At the PET-MAD-S 1.6+D3(BJ) (machine-learned potential) level, AgCuGa2Te3S [#8] shows a bulk modulus B of 55 GPa.
At the r²SCAN level, RbC2O2 [#12] (remark: doubtful: it relaxed to a cell whose proportions differ from the given one's by over 8%) shows a V/N of 16.4 Å³/atom.